Simulation summary

We ran r²SCAN on an O atom (bonded to 1 In and 2 Ga; 2.55 Å from the defect) at an O vacancy holding two H (charge 0; as two H on metals; the missing O was bonded to 2 In, 1 Ga and 1 Zn; nearest metals Ga at 1.7 Å, Zn at 2.0 Å, In at 2.2 Å, In at 2.6 Å and Zn at 3.3 Å) in a-InGaZnO4 cooled at a rate of 3 × 10¹² K/s (remark: such values missed their lab check; a learned potential made the glass) and found that its quadrupole coupling C_Q of ¹⁷O is 4.51 MHz and its field-gradient asymmetry η is 0.22.